Formula, Space group, Case, Method, Result, lab value
epsilon-Ti2N(101) surface, -, d_slab = 7.7 Å, SevenNet-l3i5 (machine-learned potential), γ_surf 1.7 J/m2, -
MgCu2SiS4, Pmn21, "Lu substituting for Mg, 1 in 4", DD-PBE0, calculated widest DOS gap near the Fermi level EF 2.293 eV; calculated HOMO-LUMO gap 0.517 eV; net spin magnetic moment per cell 0.993 μB; maximum atom-resolved spin moment 0.251 μB, "undoped MgCu2SiS4 (orthorhombic, Pmn21): band gap = 3.2 eV"
CrCoP, Pnma, "(001) surface, 6.6 Å film", PBEsol+DMFT, largest paramagnetic-state d-shell local moment at long times 3.447 μB; maximum equal-time d-shell moment 3.701 μB, -
SrCaZn2Si2, P-3m1, "(11-20) surface, 6.3 Å film", GGA-PBEsol, γ_surf 1.2 J/m2, -
Co3Ti(0001) surface, P63/mmc, d_slab = 10.3 Å, GGA-PBEsol, WF 4.9 eV, -
Ge2SbTe4(110) surface, C2/m, d_slab = 7.8 Å, r²SCAN, WF 4.9 eV, -
PdTi4(101) surface, I4/mmm, d_slab = 9.1 Å, r2SCAN+SOC, DOS near EF (about ±0.2 eV) 1.276 states/eV per atom, -
SnRhY2(100) surface, P21/m, d_slab = 17.4 Å, HSE, DOS near EF (about ±0.2 eV) 0.513 states/eV per atom, -
PtTi3C2, P63/mmc, -, r²SCAN, a 3.037 Å; c lattice constant 18.23 Å, -
Y5Sn3, I4/mcm, "(101) surface, 5.4 Å film", HSE, WF 3.4 eV, -
Cu5Pd6Ge(010) surface, Cmmm, d_slab = 18.9 Å, HSE, calculated E_gap 0.0 eV, -
Ti2Sr2O5, P4/mmm, "neutral interstitial carbon, pure-element reservoirs, 36-atom supercell", GGA-PBEsol, E_f 1.6 eV, -